Calculated properties

crystal  case  functional  remark  E − E_Pca2_1 [meV per formula unit]
antipolar Pbca-Hf₀.₅Zr₀.₅O₂ with 6.25% of the host cations replaced by barium and 6.25% by tungsten  stress-free, Hf₁₄Zr₁₄Ba₂W₂O₆₄ SQS supercell, one configuration  HSE06 on r2SCAN+rVV10 geometries  not checked against measurements  1.3
(Sr, W)-codoped t-ZrO₂ (P42/nmc) with dopants on 3.12% and 3.12% of cation sites, respectively  stress-free, Zr₃₀SrWO₆₄ SQS supercell, one configuration  HSE06 on r2SCAN+rVV10 geometries  the same calculation in r2SCAN+rVV10 missed its lab check  11.2
tetragonal (P42/nmc) ZrO2 with La on 9.38% of the cation sites and V on 9.38% of the cation sites  stress-free, one quasi-random Zr26La3V3O64 cell  r2SCAN+rVV10  this method missed its lab check; the polar phase is strongly distorted; the tetragonal cell is distorted, and is tetragonal only on average  -47.3
tetragonal (P42/nmc) HfO2 with Al on 6.25% of the cation sites and Mo on 3.12% of the cation sites  stress-free, one quasi-random Hf29Al2MoO64 cell  r2SCAN+rVV10  this method missed its lab check; the tetragonal cell is distorted, and is tetragonal only on average  17.8
Tm:ZrO₂ in the antipolar Pbca phase, 6.25 cation% Tm, with compensating V_O on 1.56% of O sites  stress-free, Zr₃₀Tm₂O₆₃ SQS supercell, one configuration  r²SCAN  not checked against measurements  -5.9
P21/c HfO₂ with 12.5% of the cations replaced by Cr, charge-balanced by O vacancies at 3.12% site concentration  stress-free, Hf₂₈Cr₄O₆₂ SQS supercell, one configuration  HSE06 on r2SCAN+rVV10 geometries  not checked against measurements  -75.4
antipolar orthorhombic (Pbca) HfO2 with Y on 6.25% of the cation sites and W on 3.12% of the cation sites  stress-free, one quasi-random Hf29Y2WO64 cell  DFT-LDA  not checked against measurements  -18.9